Calculated properties

An O atom (in C12H9Co2O6; bonded to C; O-C 1.18 Å) of reacted dicobalt hexacarbonyl tert-butylacetylene (split into C12H9Co2O6 (on O and Ru) and H (on Ru)) on Ru(0001) with one hcp-bound O atom per four top-layer Ru atoms (2×2 periodicity) (coverage 0.57 per nm²) was studied in r²SCAN+rVV10 (remark: other products may be lower), where its Δz above the uppermost heavy atom of the adsorbate-free surface equals 1.4 Å.

An H atom (neighbours Zn at 1.68 Å (which has 3 O), In at 1.95 Å (4 O); nearest O at 2.85 and 2.93 Å) at an O vacancy holding two H (charge +2; as one H on metal and a hydroxyl; the missing O was bonded to 2 In and 2 Zn; nearest metals Zn at 1.9 Å, In at 2.4 Å, Zn at 2.7 Å, In at 2.7 Å and Zn at 3.1 Å) in amorphous In-Zn mixed oxide with a molar In-to-Zn ratio of 1:2 was studied in LAK on r²SCAN geometries (remark: such values missed their lab check, which had only other elements; a learned potential made the glass), where its quadrupolar coupling C_Q(²H) equals 0.043 MHz and its quadrupole asymmetry parameter η equals 0.75.